{"formula": "NbTi3P5", "sg": "P3m1", "xc": "r2SCAN+rVV10", "density [g/cm^3]": 4.57, "cohesive energy Ec [eV per atom]": 5.43, "DOS at EF [per eV per atom]": 0.666}
{"formula": "AuZn2O3", "sg": "C2/m", "xc": "r2SCAN meta-GGA", "enthalpy of formation [eV per atom]": -1.10}
{"formula": "V4Fe7MgO16", "sg": "P2/m", "xc": "r2SCAN meta-GGA", "maximum local magnetic moment [Bohr magnetons]": 3.70, "magnetization [T]": 0.23, "Fermi-level spin polarization magnitude [%]": 23, "E(lowest non-FM order) − E(FM) [meV per magnetic atom]": -229}
{"formula": "RuInSrO5", "sg": "C2/m", "xc": "r2SCAN meta-GGA", "theoretical E_gap [eV]": 1.06}